Calculated properties

According to DFT (r2SCAN), rhombohedral HgIrRu$_{3}$Sb$_{9}$Te$_{3}$ (space group R3) has a bulk modulus of 101 GPa.
According to DFT (r2SCAN), tetragonal Ge$_{2}$Si$_{2}$OS$_{7}$ (space group I4$_{1}$/a) has a bulk modulus of 12 GPa.
According to r²SCAN+rVV10, rhombohedral PrCaSiBr (space group R3m) has a bulk modulus of 37 GPa.
According to r²SCAN+rVV10, triclinic Ge$_{3}$Te$_{2}$Cl$_{6}$ (space group P-1) has a bulk modulus of 9 GPa.
According to DFT (r2SCAN), rhombohedral Ni$_{2}$Co$_{3}$ (space group R-3m) has a bulk modulus of 218 GPa.
At the DFT (r2SCAN) level, rhombohedral GaMgLi$_{2}$ (space group R-3m) shows a bulk modulus of 35 GPa.
According to DFT (r2SCAN), rhombohedral W$_{9}$C$_{4}$ (space group R32) has a bulk modulus of 352 GPa.
At the r²SCAN+U level, rock-salt MnO (space group Fm-3m) shows a bulk modulus of 161 GPa. As measured, it has a bulk modulus of 162 GPa (manganosite, powder, isothermal, static compression).
At the DFT (r2SCAN) level, tetragonal Zr$_{5}$N$_{4}$ (space group I4/m) shows a bulk modulus of 220 GPa.
At the DFT (r2SCAN) level, rhombohedral Si$_{2}$O$_{3}$ (space group R-3c) shows a bulk modulus of 39 GPa.
According to r²SCAN+rVV10, orthorhombic Si$_{3}$O$_{6}$S (space group Cmm2) has a bulk modulus of 29 GPa.
At the DFT (r2SCAN) level, orthorhombic PdLu$_{2}$BaO$_{5}$ (space group Pnma) shows a bulk modulus of 126 GPa.
At the r²SCAN+rVV10 level, orthorhombic Ba$_{3}$Ge (space group Cmcm) shows a bulk modulus of 15 GPa.
According to r²SCAN+rVV10, monoclinic NaRb$_{2}$SbSeS$_{3}$ (space group Cm) has a bulk modulus of 20 GPa.
At the r²SCAN+rVV10 level, MoO3 (space group R3m) shows a bulk modulus of 123 GPa.
According to r²SCAN+U, orthorhombic Co$_{2}$CdBa$_{3}$O$_{6}$ (space group Pnma) has a bulk modulus of 92 GPa.
At the DFT (r2SCAN) level, orthorhombic Ta$_{16}$B$_{15}$ (space group Imm2) shows a bulk modulus of 289 GPa.
At the DFT (r2SCAN) level, monoclinic Nb$_{16}$Ca$_{12}$Ba$_{3}$RbO$_{48}$ (space group Pm) shows a bulk modulus of 175 GPa.
According to r²SCAN+rVV10, monoclinic Mo$_{2}$NbAg$_{2}$Te$_{6}$ (space group C2/m) has a bulk modulus of 49 GPa.
According to r²SCAN+rVV10, monoclinic Nb$_{2}$NaRbSe$_{4}$ (space group P2$_{1}$/m) has a bulk modulus of 62 GPa.
According to DFT (r2SCAN), tetragonal AlAuZn$_{2}$Te$_{4}$ (space group I-42m) has a bulk modulus of 52 GPa.
At the DFT (r2SCAN) level, Bi8TiF6 (space group P1) shows a bulk modulus of 19 GPa.
At the DFT (r2SCAN) level, Mg11Cu2Sb8 (space group P-1) shows a bulk modulus of 44 GPa.
According to r²SCAN+rVV10, Hf7ZrO16 (space group P1) has a bulk modulus of 227 GPa.
At the r²SCAN+U level, orthorhombic V$_{2}$Ti$_{2}$TlKO$_{10}$ (space group Pna2$_{1}$) shows a bulk modulus of 58 GPa.
According to DFT (r2SCAN), orthorhombic In$_{2}$NiCa (space group Cmcm) has a bulk modulus of 64 GPa.
According to r²SCAN+U, orthorhombic FeZnO$_{2}$ (space group Fdd2) has a bulk modulus of 133 GPa.
According to DFT-PBEsol, tetragonal YLa$_{2}$ (space group I4/mmm) has a bulk modulus of 31 GPa.
At the r²SCAN+U level, triclinic CuY$_{3}$O$_{6}$ (space group P-1) shows a bulk modulus of 151 GPa.
According to r²SCAN+U, triclinic V$_{2}$TaO$_{6}$ (space group P1) has a bulk modulus of 157 GPa.
At the DFT-PBEsol level, tetragonal GaTa$_{4}$C$_{4}$ (space group I4/m) shows a bulk modulus of 200 GPa.
At the r²SCAN+rVV10 level, Li2InSb (space group Fm-3m) shows a bulk modulus of 35 GPa.